DFT results

Within GGA-PBEsol, a Zn_In center in indium bromide (InBr) (space group Cmcm, orthorhombic) (on 1 of 12 sublattice sites) (remark: doubtful) is found to have a substitutional energy of 1.10 eV.
A Mo_Fe center in lithium iron phosphide (LiFeP) (space group P4/nmm, tetragonal) (on 1 of 8 sublattice sites) was studied in revTPSS (remark: doubtful: it includes the strain energy of another functional's geometry), where its substitutional energy equals 0.95 eV.
Within LDA, S substituting for N (site 2 of 3) in Sc3AlN4 (space group Pmmm) (under +0.75% of biaxial strain in the (100) plane ({110} on the underlying cubic axes), 1 in 16) (remark: doubtful: it includes the strain energy of another functional's geometry) is found to have a substitutional energy of 1.76 eV.
Within r2SCAN+rVV10, a Sb_Mo center in ordered W₀.₇₅Mo₀.₂₅S₂ (space group Imm2, orthorhombic) (on 1 of 4 sublattice sites) (remark: doubtful: it includes the strain energy of another functional's geometry) is found to have a substitutional energy of 5.70 eV.
Within PET-OMAD-S+D3(BJ) (machine-learned potential), As substituting for S (site 2 of 5) in Hg2Zn3S5 (space group Cm) (1 in 15) is found to have a substitutional energy of 2.58 eV.
A Pb_Cu center in calcium copper phosphide (CaCuP) (space group P6₃/mmc, hexagonal) (on 1 of 8 sublattice sites) was studied in GGA-PBE, where its substitutional energy equals 2.65 eV.
A N_C center (next to 3 Si and 1 Ta) in TaSiC₂ (space group R3m, rhombohedral) (on 1 of 14 sublattice sites) was studied in GGA-PBEsol, where its substitutional energy equals -1.44 eV.
A K_Cs center in cesium manganese phosphide (CsMn₂P₂) (space group I4/mmm, tetragonal) (on 1 of 5 sublattice sites) was studied in LDA (remark: doubtful: it includes the strain energy of another functional's geometry), where its substitutional energy equals 0.26 eV.